Computed values

Task: estimate the PET-OMAD-S (machine-learned potential) result for ZrPtSi2 in Pmc21 (+2% uniaxial strain along [010], other dimensions held).
Answer: total energy per atom referenced to zero strain 5.615 meV atom⁻¹ and applied uniaxial stress (σ > 0 for tension) 5.429 GPa

Q: What does PBE give for VW in I41/amd (remark: doubtful)?
A: The density of states N(E) averaged over approximately EF ± 0.4 eV is 0.862 states/eV per atom.

Task: estimate the PBE result for PtFe4 in I4/mmm (remark: doubtful: it includes the strain energy of another functional's geometry).
Answer: E_form -0.04 eV per atom

Task: estimate the r²SCAN result for SnPb2SiGe4 in Amm2 (+1.5% biaxial strain in the (010) plane, other dimensions held).
Answer: calculated band gap Eg 0.00 eV

Task: estimate the PBE result for Zr2Cr6Fe11 in R-3m.
Answer: unit-cell edge length a 8.145 Å and c-axis length 12.47 Å

Q: What does r²SCAN give for Sr2HfTiO6 in Pmm2?
A: The E_form is -3.59 eV per atom.

Task: estimate the SCAN result for Bi2CoAlO6 in Pmm2 (-2.4% biaxial strain in the (001) plane) (remark: not the ground state).
Answer: total magnetic moment per atom 0.40 μ_B/atom

Task: estimate the MACE-MPA-0 (machine-learned potential) result for TiNbAl2 in Cmmm.
Answer: bulk modulus K 153 GPa

Q: What does PBEsol give for CrFeB8 in P2/m?
A: The V/N is 7.2 A^3/atom.

Q: What does GFN1-xTB (tight binding) give for SiGe in Cm?
A: The bulk modulus K is 78 GPa.

Q: What does r²SCAN give for ScPb2TaO6 in P4/mmm (started as Pmmm)?
A: The calculated band gap Eg is 2.45 eV.

Q: What does r²SCAN give for Na2YV5O15 in Cmmm?
A: The largest single-site spin moment (m_max) is 0.000 μ_B.

Q: What does r²SCAN give for AuZn in Pm-3m (on the lattice of MnZn)?
A: The density of states N(E) averaged over approximately EF ± 0.2 eV is 0.217 states/eV per atom and the average Fermi velocity is 15.45 10⁵ m/s.

Q: What does PBE+D3(BJ) give for ZrPtSe4 in P2/m?
A: The V/N is 22.2 A^3/atom.

Task: estimate the mBJ result for SnHfSi2O8 in Imm2 (on the lattice of SnGeSi2O8).
Answer: directionally averaged hole effective mass (harmonic mean) 1.711 m_e

Task: estimate the PBEsol result for ScInO3 in R-3 (-0.5% biaxial strain in the (0001) plane).
Answer: out-of-plane strain normal to (0001) 0.409 %

Task: estimate the PBEsol result for Ta3W2C5 in C2/m (-3% biaxial strain in the (001) plane).
Answer: V/N 10.3 A^3/atom

Task: estimate the PBEsol result for La2ScV in Pmm2.
Answer: density of states N(E) averaged over approximately EF ± 0.2 eV 1.225 states/eV per atom, average Fermi velocity 2.309 10⁵ m/s, spin polarisation in the vicinity of the Fermi level -1.65 % and largest single-site spin moment (m_max) 2.732 μ_B

Q: What does PBEsol give for BaSrSb4O12 in P2/m (remark: without LO-TO splitting)?
A: The maximum zone-center phonon frequency (no LO-TO splitting) is 665 cm⁻¹.

Task: estimate the optB88-vdW result for SrVN2 in P4/nmm (at 20 GPa).
Answer: calculated band gap Eg 0.00 eV

Task: estimate the SevenNet-l3i5 (machine-learned potential) result for Fe2Ag4GaSi in R-3m.
Answer: lowest q = 0 optical phonon frequency ν_opt (minus sign if imaginary) 31.80 cm⁻¹

Q: What does SevenNet-0 (machine-learned potential) give for SnGeO2Se2 in Cmmm (remark: doubtful: it relaxed to a cell whose proportions differ from the given one's by over 8%; without LO-TO splitting)?
A: The maximum zone-center phonon frequency (no LO-TO splitting) is 528 cm⁻¹.

Task: estimate the PBEsol result for ZrSn3C4 in P-43m (+1.5% uniaxial strain along [001]).
Answer: V/N 16.1 A^3/atom

Q: What does r2SCAN+D3(BJ) give for LuCu2InO4 in P-3m1?
A: The Hill shear modulus is 38.29 GPa, the Young's modulus E in the Hill approximation is 105.3 GPa, the elastic stiffness coefficient c11 is 197.6 GPa, the elastic stiffness coefficient c12 is 76.68 GPa and the elastic stiffness coefficient c13 is 108.1 GPa.